Relaxed structures from a DFT study of SiH2I adsorbed on Ni/Si-terminated NiSi(111) precovered with 2.6 PF3 per nm²

They can include metastable forms and reference structures, such as a clean host or a free molecule. Learned potentials proposed many of the starting structures, and made any amorphous part.

A slab (F9H2INi42P3Si49), relaxed in rev-vdW-DF2 with the first 51 atoms held:
106
Lattice="12.2077 0 0 -3.6401 9.4845 0 0 0 25" pbc="T T F"
Si 10.925 0.632 6
Si 5.643 3.794 6
Si 0.36 6.955 6
Ni 10.224 2.833 6.214
Ni 4.942 5.995 6.214
Ni -0.341 9.156 6.214
Si 5.426 0.475 6.349
Si 0.144 3.637 6.349
Si 7.069 6.798 6.349
Si 1.746 1.488 6.425
Si 8.671 4.65 6.425
Si 3.389 7.811 6.425
Ni 3.874 2.291 6.56
Ni -1.409 5.453 6.56
Ni 5.516 8.614 6.56
Si 8.455 1.331 6.774
Si 3.172 4.492 6.774
Si -2.11 7.654 6.774
Ni 6.365 2.25 7.511
Ni 1.083 5.412 7.511
Ni 8.008 8.573 7.511
Ni -0.119 1.743 7.78
Ni 6.806 4.905 7.78
Ni 1.523 8.066 7.78
Si 9.998 2.662 8.517
Si 4.716 5.824 8.517
Si -0.567 8.985 8.517
Ni 2.372 1.702 8.731
Ni 9.297 4.863 8.731
Ni 4.015 8.025 8.731
Si 6.102 0.357 8.942
Si 4.499 2.505 8.866
Si 0.82 3.518 8.942
Si -0.783 5.667 8.866
Si 7.745 6.68 8.942
Si 6.142 8.828 8.866
Ni 8.229 1.16 9.077
Ni 2.947 4.321 9.077
Ni -2.336 7.483 9.077
Si 0.603 0.2 9.291
Si 7.528 3.361 9.291
Si 2.246 6.522 9.291
Ni 10.721 1.119 10.028
Ni 5.438 4.28 10.028
Ni 0.156 7.441 10.028
Ni 4.236 0.612 10.296
Ni -1.046 3.773 10.296
Ni 5.879 6.934 10.296
Si 2.147 1.531 11.033
Si 9.072 4.692 11.033
Si 3.789 7.854 11.033
Ni 6.7 0.567 11.239
Ni 1.426 3.715 11.238
Ni 8.375 6.892 11.225
Si 8.851 1.363 11.378
Si 5.153 2.387 11.426
Si 3.58 4.526 11.398
Si -0.126 5.551 11.43
Si -1.686 7.728 11.412
Si 6.81 8.703 11.441
Ni 2.02 6.306 11.537
Ni 0.382 0.012 11.57
Ni 7.297 3.161 11.558
Si -0.331 2.217 11.873
Si 6.616 5.389 11.858
Si 1.32 8.529 11.866
Ni 2.859 0.022 12.638
Ni 9.777 3.15 12.571
Ni 4.517 6.318 12.569
Ni 3.268 2.641 12.781
Ni -2.004 5.831 12.803
Ni 4.897 8.96 12.804
Si 6.517 0.366 13.6
Ni 5.697 2.541 13.642
Si 1.276 3.474 13.627
Ni 0.444 5.719 13.645
Si 8.227 6.698 13.604
Ni 7.374 8.891 13.653
Si 2.571 6.324 13.826
Si 0.921 0.143 13.934
Si 9.411 1.237 13.937
Si 7.821 3.228 13.869
Si 4.19 4.39 13.976
Si -1.072 7.6 14.012
Ni -0.604 1.962 14.242
Si -1.118 4.234 14.163
Ni 6.412 5.112 14.208
Si 5.819 7.378 14.184
Ni 1.184 8.27 14.22
Si 4.063 1.082 14.338
P 1.807 8.04 16.232
P 11.159 2.099 16.313
H 2.384 2.888 16.346
P 6.554 5.128 16.312
Si 3.325 1.734 16.484
F 3.327 7.622 16.456
F 9.839 2.849 16.781
F 7.684 6 16.991
F 10.92 0.772 17.129
F 6.851 3.765 17.054
F 1.163 6.921 17.135
F 5.344 5.591 17.217
F -0.063 2.821 17.313
F 1.843 9.224 17.285
H 4.419 2.12 17.42
I -1.593 9.373 17.574

A slab (F9H2INi42P3Si49), relaxed in rev-vdW-DF2 with the first 51 atoms held:
106
Lattice="12.2077 0 0 -3.6401 9.4845 0 0 0 25" pbc="T T F"
Si 10.925 0.632 6
Si 5.643 3.794 6
Si 0.36 6.955 6
Ni 10.224 2.833 6.214
Ni 4.942 5.995 6.214
Ni -0.341 9.156 6.214
Si 5.426 0.475 6.349
Si 0.144 3.637 6.349
Si 7.069 6.798 6.349
Si 1.746 1.488 6.425
Si 8.671 4.65 6.425
Si 3.389 7.811 6.425
Ni 3.874 2.291 6.56
Ni -1.409 5.453 6.56
Ni 5.516 8.614 6.56
Si 8.455 1.331 6.774
Si 3.172 4.492 6.774
Si -2.11 7.654 6.774
Ni 6.365 2.25 7.511
Ni 1.083 5.412 7.511
Ni 8.008 8.573 7.511
Ni -0.119 1.743 7.78
Ni 6.806 4.905 7.78
Ni 1.523 8.066 7.78
Si 9.998 2.662 8.517
Si 4.716 5.824 8.517
Si -0.567 8.985 8.517
Ni 2.372 1.702 8.731
Ni 9.297 4.863 8.731
Ni 4.015 8.025 8.731
Si 6.102 0.357 8.942
Si 4.499 2.505 8.866
Si 0.82 3.518 8.942
Si -0.783 5.667 8.866
Si 7.745 6.68 8.942
Si 6.142 8.828 8.866
Ni 8.229 1.16 9.077
Ni 2.947 4.321 9.077
Ni -2.336 7.483 9.077
Si 0.603 0.2 9.291
Si 7.528 3.361 9.291
Si 2.246 6.522 9.291
Ni 10.721 1.119 10.028
Ni 5.438 4.28 10.028
Ni 0.156 7.441 10.028
Ni 4.236 0.612 10.296
Ni -1.046 3.773 10.296
Ni 5.879 6.934 10.296
Si 2.147 1.531 11.033
Si 9.072 4.692 11.033
Si 3.789 7.854 11.033
Ni 1.435 3.717 11.233
Ni 8.373 6.891 11.2
Ni 6.686 0.565 11.271
Si 8.845 1.359 11.386
Si 5.142 2.396 11.418
Si 3.576 4.548 11.388
Si -0.123 5.547 11.423
Si -1.69 7.726 11.396
Ni 2.017 6.316 11.532
Si 6.806 8.7 11.452
Ni 0.383 0.012 11.571
Ni 7.298 3.165 11.561
Si -0.318 2.222 11.869
Si 6.618 5.396 11.863
Si 1.303 8.526 11.864
Ni 2.856 0.02 12.634
Ni 9.794 3.149 12.563
Ni 4.504 6.324 12.608
Ni 3.274 2.673 12.812
Ni -2.013 5.814 12.781
Ni 4.889 8.952 12.82
Si 6.494 0.318 13.647
Ni 5.726 2.525 13.614
Si 1.281 3.514 13.622
Ni 0.445 5.723 13.622
Si 8.215 6.714 13.558
Ni 7.363 8.898 13.663
Si 2.552 6.479 13.813
Si 0.916 0.146 13.923
Si 9.443 1.235 13.94
Si 7.845 3.175 13.868
Si 4.253 4.381 13.983
Si -1.162 7.585 13.973
Ni -0.569 1.972 14.229
Si -1.134 4.247 14.195
Ni 6.475 5.102 14.211
Si 5.811 7.382 14.248
Ni 1.06 8.284 14.217
Si 4.07 1.121 14.339
P 11.401 2.026 16.325
P 6.981 5.079 16.266
P 1.076 7.868 16.276
Si 3.588 1.656 16.599
F 8.48 5.451 16.623
F 0.985 6.357 16.731
I 3.347 4.13 16.899
F 10.011 2.436 16.966
F 11.608 0.68 17.126
F 6.904 3.726 17.079
F 2.337 8.267 17.147
H 2.303 1.157 17.164
F 0.106 2.954 17.222
F 6.298 6.021 17.338
F -0.051 8.386 17.275
H 4.729 1.326 17.5

A slab (F9H2INi42P3Si49), relaxed in rev-vdW-DF2 with the first 51 atoms held:
106
Lattice="12.2077 0 0 -3.6401 9.4845 0 0 0 25" pbc="T T F"
Si 10.925 0.632 6
Si 5.643 3.794 6
Si 0.36 6.955 6
Ni 10.224 2.833 6.214
Ni 4.942 5.995 6.214
Ni -0.341 9.156 6.214
Si 5.426 0.475 6.349
Si 0.144 3.637 6.349
Si 7.069 6.798 6.349
Si 1.746 1.488 6.425
Si 8.671 4.65 6.425
Si 3.389 7.811 6.425
Ni 3.874 2.291 6.56
Ni -1.409 5.453 6.56
Ni 5.516 8.614 6.56
Si 8.455 1.331 6.774
Si 3.172 4.492 6.774
Si -2.11 7.654 6.774
Ni 6.365 2.25 7.511
Ni 1.083 5.412 7.511
Ni 8.008 8.573 7.511
Ni -0.119 1.743 7.78
Ni 6.806 4.905 7.78
Ni 1.523 8.066 7.78
Si 9.998 2.662 8.517
Si 4.716 5.824 8.517
Si -0.567 8.985 8.517
Ni 2.372 1.702 8.731
Ni 9.297 4.863 8.731
Ni 4.015 8.025 8.731
Si 6.102 0.357 8.942
Si 4.499 2.505 8.866
Si 0.82 3.518 8.942
Si -0.783 5.667 8.866
Si 7.745 6.68 8.942
Si 6.142 8.828 8.866
Ni 8.229 1.16 9.077
Ni 2.947 4.321 9.077
Ni -2.336 7.483 9.077
Si 0.603 0.2 9.291
Si 7.528 3.361 9.291
Si 2.246 6.522 9.291
Ni 10.721 1.119 10.028
Ni 5.438 4.28 10.028
Ni 0.156 7.441 10.028
Ni 4.236 0.612 10.296
Ni -1.046 3.773 10.296
Ni 5.879 6.934 10.296
Si 2.147 1.531 11.033
Si 9.072 4.692 11.033
Si 3.789 7.854 11.033
Ni 6.725 0.561 11.226
Ni 1.448 3.733 11.197
Ni 8.341 6.889 11.254
Si 8.86 1.382 11.408
Si 5.187 2.379 11.444
Si 3.59 4.55 11.39
Si -0.111 5.54 11.447
Si -1.709 7.678 11.388
Si 6.799 8.718 11.4
Ni 0.384 0.003 11.555
Ni 7.316 3.171 11.571
Ni 2.032 6.337 11.571
Si 6.573 5.383 11.842
Si -0.29 2.239 11.865
Si 1.336 8.551 11.867
Ni 9.768 3.129 12.631
Ni 4.472 6.335 12.617
Ni -0.761 9.471 12.557
Ni 3.284 2.639 12.775
Ni -2.023 5.783 12.808
Ni 4.931 8.985 12.797
Si 6.579 0.342 13.608
Si 1.319 3.565 13.564
Si 8.151 6.612 13.614
Ni 7.41 8.824 13.598
Ni 5.778 2.587 13.657
Ni 0.437 5.726 13.664
Si 7.886 3.557 13.911
Si 2.555 6.442 13.927
Si -2.691 9.48 13.865
Si 9.643 1.155 13.97
Si 4.146 4.393 13.975
Si -1.11 7.554 13.952
Ni 6.319 5.166 14.127
Si 4.2 1.073 14.154
Ni -0.383 1.946 14.215
Si -1.12 4.209 14.233
Ni 1.085 8.284 14.218
Si 5.709 7.469 14.27
P 8.327 2.02 15.778
H 6.441 4.956 15.77
P 0.105 1.933 16.278
Si 5.898 6.377 16.287
P 0.929 8.293 16.321
F 8.367 0.617 16.596
F 1.633 1.716 16.63
F 6.977 2.435 16.561
F 9.346 2.81 16.722
F -0.285 9.012 17.033
F 0.79 6.902 17.053
F 11.708 0.825 17.222
F -0.113 3.188 17.208
H 7.022 6.816 17.164
F 2.087 8.909 17.19
I 3.977 5.659 17.651

A slab (F9H2INi42P3Si49), relaxed in rev-vdW-DF2 with the first 51 atoms held:
106
Lattice="12.2077 0 0 -3.6401 9.4845 0 0 0 25" pbc="T T F"
Si 10.925 0.632 6
Si 5.643 3.794 6
Si 0.36 6.955 6
Ni 10.224 2.833 6.214
Ni 4.942 5.995 6.214
Ni -0.341 9.156 6.214
Si 5.426 0.475 6.349
Si 0.144 3.637 6.349
Si 7.069 6.798 6.349
Si 1.746 1.488 6.425
Si 8.671 4.65 6.425
Si 3.389 7.811 6.425
Ni 3.874 2.291 6.56
Ni -1.409 5.453 6.56
Ni 5.516 8.614 6.56
Si 8.455 1.331 6.774
Si 3.172 4.492 6.774
Si -2.11 7.654 6.774
Ni 6.365 2.25 7.511
Ni 1.083 5.412 7.511
Ni 8.008 8.573 7.511
Ni -0.119 1.743 7.78
Ni 6.806 4.905 7.78
Ni 1.523 8.066 7.78
Si 9.998 2.662 8.517
Si 4.716 5.824 8.517
Si -0.567 8.985 8.517
Ni 2.372 1.702 8.731
Ni 9.297 4.863 8.731
Ni 4.015 8.025 8.731
Si 6.102 0.357 8.942
Si 4.499 2.505 8.866
Si 0.82 3.518 8.942
Si -0.783 5.667 8.866
Si 7.745 6.68 8.942
Si 6.142 8.828 8.866
Ni 8.229 1.16 9.077
Ni 2.947 4.321 9.077
Ni -2.336 7.483 9.077
Si 0.603 0.2 9.291
Si 7.528 3.361 9.291
Si 2.246 6.522 9.291
Ni 10.721 1.119 10.028
Ni 5.438 4.28 10.028
Ni 0.156 7.441 10.028
Ni 4.236 0.612 10.296
Ni -1.046 3.773 10.296
Ni 5.879 6.934 10.296
Si 2.147 1.531 11.033
Si 9.072 4.692 11.033
Si 3.789 7.854 11.033
Ni 6.698 0.568 11.238
Ni 1.425 3.712 11.238
Ni 8.372 6.89 11.218
Si 8.849 1.37 11.377
Si 5.139 2.391 11.431
Si 3.574 4.534 11.393
Si -0.13 5.543 11.446
Si -1.688 7.722 11.414
Si 6.808 8.702 11.438
Ni 2.011 6.306 11.524
Ni 0.382 0.011 11.568
Ni 7.29 3.164 11.564
Si -0.331 2.219 11.874
Si 6.612 5.392 11.867
Si 1.319 8.528 11.862
Ni 2.871 0.021 12.622
Ni 9.78 3.155 12.579
Ni 4.511 6.324 12.573
Ni 3.255 2.667 12.81
Ni -2.01 5.826 12.806
Ni 4.896 8.957 12.804
Si 6.513 0.37 13.591
Ni 5.69 2.538 13.644
Si 1.256 3.498 13.639
Si 8.215 6.691 13.587
Ni 7.372 8.885 13.646
Ni 0.421 5.729 13.671
Si 2.545 6.366 13.788
Si 0.926 0.123 13.916
Si 9.423 1.234 13.92
Si 7.816 3.208 13.875
Si 4.183 4.399 14.011
Si -1.089 7.604 14.02
Ni -0.589 1.956 14.232
Si -1.152 4.244 14.232
Ni 6.409 5.107 14.22
Si 5.815 7.377 14.199
Ni 1.166 8.287 14.22
Si 4.036 1.109 14.346
P 1.772 8.198 16.236
P 11.24 1.947 16.317
P 6.768 5.096 16.3
Si 3.273 1.488 16.561
F 2.809 7.067 16.661
F 8.201 5.563 16.783
H 1.95 0.86 16.857
F 9.817 2.376 16.871
F 2.607 9.394 16.856
I 3.012 3.923 16.989
F 11.341 0.558 17.065
F 6.711 3.726 17.082
F -0.112 2.8 17.335
F 5.925 5.966 17.317
F 0.759 7.954 17.43
H 4.225 1.086 17.628
